Task: estimate the r2SCAN+rVV10 result for the band of the Zn-O stretch of O bonded to two Ga and two Zn (mixed with the Zn-C stretch of CH2 bonded to C and Zn; one mode per cell) at the reacting site before the step O-H* + O-ZnEt* → (O)2Zn* + C2H6 (earlier: ZnEt2 binds at O-H and loses Et as C2H6) on amorphous InGaZnO4 with a surface OH density of 6.9 nm⁻² (in-plane cell area of 1.2 nm²) (remark: one small patch, and a learned potential made the glass).
Answer: average length of the stretching bonds 1.918 Å, bond-projected interatomic force constant in Cartesian coordinates 8.3 eV/Å² and participation of the named motion in the band 26 %